Computed values

| Compound | Symmetry | System | Functional | Remark | Work function φ [eV] |
|---|---|---|---|---|---|
| HfIr3 | - | (111) film, about 9 Å thick, with Ta for the outermost Hf | PBEsol | - | 5.20 |
| rhombohedral Zr3N2 | R-3c | (0001) surface, 10.5-Å-thick slab | LDA | - | 4.79 |
| SrGe2 | - | slab cut parallel to the (11-20) plane, approximately 8 Å thick, with La on the outermost Sr sites | rSCAN | - | 4.04 |
| orthorhombic W5Mo | Cmmm | (010) surface, 6.8-Å-thick slab | PBE | - | 4.83 |
| TiCrS4 | P2/m | sheet, 2 layers | HSEsol | doubtful: this k-mesh is coarse for a metal | 6.59 |
| orthorhombic FeB4 | Pnnm | (010) surface, 5.3-Å-thick slab | PBE | doubtful | 5.86 |
| HfZrN2Cl2 | - | Te substituting for Cl (next to 3 Hf and 3 N) in a sheet, 1 in 8 | PBE | doubtful | 6.05 |
| ordered Sn1.5Ge1.5H | - | isolated sheet, Br substitution at the outermost H sites | r2SCAN | - | 5.55 |
| TiC | - | (001) film, about 11 Å thick, with V for the outermost Ti | PBEsol | - | 4.27 |
| Fe3Ge2 | P-6m2 | (11-20) surface, 3.9 Å film | PBEsol | - | 4.69 |
| orthorhombic Si2CGe | Pmn21 | (100) surface, 5.0-Å-thick slab | PBEsol | - | 4.86 |
| NaHg | - | slab cut parallel to the (001) plane, approximately 8 Å thick, with Ga on the outermost Hg sites | LDA | - | 3.46 |